Nb2Pd (space group I4/mcm), (001)-plane biaxial strain: -1.6% | MACE-MPA-0 (machine-learned potential) | lowest optical-branch frequency at the BZ center (negative for an imaginary mode) 82.18 1/cm
GaAl5P3As3 (space group P3m1) | PBEsol | volume per atom 21.6 A^3/atom
HfScAu8Zn2 (space group P-1) | r²SCAN | volume per atom 17.5 A^3/atom
Cu6SnWSe7S (space group R3m) | HSE06 | formation energy per atom -0.43 eV atom⁻¹
Ga2Al4N5P (space group P3m1), (11-20)-plane biaxial strain: +1.5% | PET-OMat-S (machine-learned potential) (remark: without LO-TO splitting) | top zone-centre optical mode 772 1/cm
massicot (PbO), under biaxial strain of +1% in the (100) plane, other dimensions fixed | HSE06 | theoretical Eg 2.97 eV; vs observed: unstrained PbO (massicot (β), Pbcm): band gap 2.8 eV (approximate value)
YBiO2I2 (space group P4mm), under biaxial strain of +3% in the (001) plane, other dimensions fixed | rVV10 (remark: without LO-TO splitting) | top zone-centre optical mode 421 1/cm
WAlO4 (space group C2/m), under biaxial strain of +2% in the (001) plane, other dimensions fixed | PET-OMAD-S+D3(BJ) (machine-learned potential) (remark: without LO-TO splitting) | top zone-centre optical mode 834 1/cm
CsNaCdSnS4 (space group I-4) | r²SCAN | formation energy per atom -1.01 eV atom⁻¹
Sr2CoO2Cl2 (space group I4/mmm) | optB86b-vdW | N(E) within ~0.2 eV of EF 0.461 states/eV per atom | spin polarisation near the Fermi level -80.11 % | largest local magnetic moment (spin contribution) 1.994 μ_B
Sc2Rh4CuPtB2 (space group I4/mmm) | HSE06 (remark: doubtful: the cell and its end members may not have kept one structure) | alloy formation enthalpy from the P4/mmm parent compounds ScRh2PtB and ScRh2CuB 20.36 meV atom⁻¹
TiNiGe (space group P-62m) | r²SCAN-L | N(E) within ~0.4 eV of EF 0.702 states/eV per atom
CaYPt2 (space group P4/mmm), -1.5% uniaxial strain along [001] | LDA | volume per atom 19.8 A^3/atom
Sn2GeSi (space group C2/m) | MGGAC | hole eff. mass (directional harmonic avg.) 0.136 mₑ
Co5Pd (space group P-3m1), at 5 GPa | PBEsol | lowest optical-branch frequency at the BZ center (negative for an imaginary mode) 75.01 1/cm
LiClF6 (space group R-3) | PBEsol (remark: doubtful: it relaxed to a cell whose proportions differ from the given one's by over 8%) | Hill-averaged shear modulus GH 4.72 GPa | aggregate Young's modulus Y (VRH) 11.83 GPa | elastic stiffness constant C11 7.45 GPa | elastic stiffness constant C12 2.90 GPa | elastic stiffness constant C13 4.35 GPa | elastic stiffness constant C33 58.90 GPa
WH (space group P63/mmc), -4.5% biaxial strain in the (0001) plane | HISS+SOC | theoretical Eg 0.00 eV
Fe2In3 (space group P-3m1) | HSE06 | volume per atom 20.0 A^3/atom
chalcopyrite BeGeN2 | LC-ωPBE+SOC | volume per atom 9.0 A^3/atom
La2CoRh2Ni (space group C2/m), +1.6% uniaxial deformation along [010], cell otherwise fixed | LDA | N(E) within ~0.2 eV of EF 0.842 states/eV per atom
MgMnNi4Au2N2 (space group I4/mmm) | optPBE-vdW (remark: not the ground state) | Poisson's ratio from the Hill-averaged bulk and shear moduli 0.335 | isotropic aggregate VP 4.943 km/s | vt (polycrystal) 2.461 km/s | Debye temperature from elastic constants 357.6 K
Ti2RuCu (space group P4/mmm) | r²SCAN | volume per atom 14.3 A^3/atom
HfNb2Si2C5 (space group R3m) | PET-OMat-S (machine-learned potential) | volume per atom 13.2 A^3/atom
CeSnO4 (space group P4/mmm), -4.5% biaxial strain in the (001) plane, other dimensions held | HSE06 | mean nearest-neighbor separation 2.170 Å | distance from cerium to the closest atom in its first coordination shell 2.257 Å | longest center-to-vertex distance in the Ce coordination polyhedron 2.257 Å